r²SCAN run on SrLa2Sn2 in P4/mbm finished: real part ε1 of the complex permittivity for 633 nm light = 3.6, imaginary dielectric function ε2(633 nm) = 18
r²SCAN run on La2RuZn4 in P4/nmm finished: mean atomic volume = 19.9 Å³ per atom
r²SCAN shifted to the HSE06 gap run on BaSn(AsO4)2 in P-3 finished: no(589 nm) = 1.77, index of refraction along c at a wavelength of 589 nm = 1.79
r²SCAN run on Pd5TlAs in P4/mmm finished: 11 component of the elastic stiffness tensor in Voigt notation = 205 GPa, 12 component of the elastic stiffness tensor in Voigt notation = 141 GPa, 13 component of the elastic stiffness tensor in Voigt notation = 115 GPa, 33 component of the elastic stiffness tensor in Voigt notation = 217 GPa, 44 component of the elastic stiffness tensor in Voigt notation = 57.9 GPa, 66 component of the elastic stiffness tensor in Voigt notation = 74.2 GPa
r²SCAN run on CaIr2Si2 in P4/nmm finished: Ir 5d electron count per atom (filled states) = 8.2, normalized first moment of the occupied Ir 5d projected density of states about EF = -3.49 eV, Si 3p electron count per atom (filled states) = 2.9, normalized first moment of the occupied Si 3p projected density of states about EF = -4.36 eV
r²SCAN run on Sc2ZrPt2 in P4/mbm finished: product of resistivity and electron mean free path along the least favourable axis = 16.6 ×10⁻¹⁶ Ω m²
r²SCAN run on Li2In2GeS6 in Cc finished: formation energy relative to the convex hull = 6 meV per atom, atomization energy per atom = 3.62 eV atom⁻¹, mass density = 3.34 g/cm3 [observed: density 3.444 g/cm³ (monoclinic, calculated from X-ray cell)]
r²SCAN+rVV10 run on MnSb2Te4 in C2/m finished: occupied Te 5s band center relative to the valence band maximum = -11.21 eV, Te 5p electron count per atom (filled states) = 4.4, occupied Te 5p band center relative to the valence band maximum = -2.75 eV
r²SCAN run on PdPt12Cu3 in P4/mmm finished: mean atomic volume = 14.6 Å³ per atom
r²SCAN run on Rh2GaAl in Fm-3m finished: lightness (L*) = 71, CIELAB a* = 3, CIELAB yellow-blue coordinate b* = -3, CIELAB chroma = 4
r²SCAN+rVV10 run on Sr2HgUS5 in Cmc21 finished: minimum Hg–S interatomic distance = 2.42 Å, minimum U–S interatomic distance = 2.64 Å, minimum Sr–S interatomic distance = 3.00 Å
r²SCAN run on Ba3CaTi2O8 in P-3m1 finished: Vzz at the Ca nucleus = -2.98 ×10²¹ V/m², EFG asymmetry parameter η at the Ca site = 0.00, magnitude of e²qQ/h at the Ca site = 2.94 MHz, highest pure quadrupole resonance frequency of calcium = 0.631 MHz, Vzz at the Ti nucleus = -3.93 ×10²¹ V/m², EFG asymmetry parameter η at the Ti site = 0.00
r²SCAN run on Li6Gd(BO3)3 in P21/c finished: formation energy relative to the convex hull = 6 meV per atom, atomization energy per atom = 5.69 eV atom⁻¹, mass density = 3.28 g/cm3
r²SCAN run on MgIn5Sn in P4/mmm, 119Sn Mössbauer spectrum finished: isomeric shift of Sn referred to CaSnO3 or SnO2 = 2.66 mm/s, Sn quadrupole splitting = -0.28 mm/s, Vzz at the Sn nucleus = 3.32 ×10²¹ V/m², EFG asymmetry parameter η at the Sn site = 0.00
r²SCAN run on Y2Fe6Ge3 in P-62m finished: product of resistivity and electron mean free path along the least favourable axis = 39.4 ×10⁻¹⁶ Ω m²
r²SCAN run on KPrP4O12 in P21 finished: 46 component of the elastic stiffness tensor in Voigt notation = -3.1 GPa
r²SCAN run on SrAlF5 in C2/c finished: hole effective mass mh* at 6° from [100] = 9.0 m_0, hole mass along the b-axis = 18 m_0, hole effective mass at 6° from the c* axis = 34 m_0
r²SCAN run on La4Ge3 in I-43d finished: ωp = 0.46 eV, Fermi-surface rms average of vF = 3.56 ×10⁵ m/s, figure of merit ρ0λ = 909 ×10⁻¹⁶ Ω m²
HSE06 run on Ca2Mn(BO3)2 in C2/m finished: calculated band-gap energy = 4.62 eV
r²SCAN+rVV10 run on C8H14B2F8N2 in P21/c finished: energy spacing of the two uppermost valence bands = 0.00 eV
r²SCAN run on La2Pd3Zn4In in P-4m2 finished: Zn 3d electron count per atom (filled states) = 10, normalized first moment of the occupied Zn 3d projected density of states about EF = -7.40 eV, In 5s electron count per atom (filled states) = 1.4, normalized first moment of the occupied In 5s projected density of states about EF = -5.82 eV, In 5p electron count per atom (filled states) = 2.7, normalized first moment of the occupied In 5p projected density of states about EF = -2.71 eV
r²SCAN run on Cu3TaS4 in Pmn21 finished: ⟨q_Bader⟩(Cu) = 0.58 e, ⟨q_Bader⟩(Ta) = 2.01 e, ⟨q_Bader⟩(S) = -0.94 e
r²SCAN run on Zr3Mn2In3 in P-62m finished: real part ε1 of the complex permittivity for 633 nm light = -0.79, imaginary dielectric function ε2(633 nm) = 17
r²SCAN run on La2ZnAl in P4/mmm finished: mean atomic volume = 27.1 Å³ per atom